Calculated properties

| formula | space group | system | method | remark | result |
|---|---|---|---|---|---|
| YPtSi | Pnma | r2SCAN structure, axes b < a < c | hybrid DFT (HSE06) | - | ballistic conductance per unit area across the (111) plane 0.506 ×10¹⁵ S/m² |
| alpha-YAl₃ | - | - | DFT (r2SCAN) | not checked against measurements | ballistic conductance per unit area across the (0001) plane 0.566 ×10¹⁵ S/m²; ballistic conductance per unit area across the (10-10) plane 0.309 ×10¹⁵ S/m²; ballistic conductance per unit area across the (11-20) plane 0.318 ×10¹⁵ S/m²; ballistic conductance per unit area across the (10-11) plane 0.486 ×10¹⁵ S/m²; orientation-averaged ballistic conductance per unit area 0.417 ×10¹⁵ S/m² |
| AuLi₂Sb | #216 | r2SCAN-relaxed structure | r2SCAN + spin-orbit coupling | the lattice has imaginary phonons at 295 K in one or more functionals | ballistic conductance per unit area across the (001) plane 0.0595 ×10¹⁵ S/m²; ballistic conductance per unit area across the (110) plane 0.0594 ×10¹⁵ S/m²; ballistic conductance per unit area across the (111) plane 0.0573 ×10¹⁵ S/m² |
| TiP-type HfAs | - | r2SCAN-relaxed structure | DFT (r2SCAN) | - | ballistic conductance per unit area across the (0001) plane 0.216 ×10¹⁵ S/m²; ballistic conductance per unit area across the (10-10) plane 0.299 ×10¹⁵ S/m²; ballistic conductance per unit area across the (11-20) plane 0.305 ×10¹⁵ S/m²; ballistic conductance per unit area across the (10-11) plane 0.294 ×10¹⁵ S/m² |